DFT results

Task: estimate the HSE12s result for the Ca-Hf-Ir-Al compound CaHfIr2Al in I-4m2.
Answer: atomic volume 20 Å3/atom

Q: What does LDA give for the Fe-Ir-Rh compound FeIr3Rh in Cm (remark: not the ground state)?
A: The magnetic moment is 0.5 μB per atom.

Task: estimate the LDA result for ZrTiAg2Cu2In2 in P-4m2.
Answer: atomic volume 16 Å3/atom

Q: What does PET-OMAD-S (machine-learned potential) give for BaAg2Se2 (barium silver selenide) in P-3m1 (remark: without LO-TO splitting)?
A: The highest Γ-point phonon frequency is 162 cm⁻¹.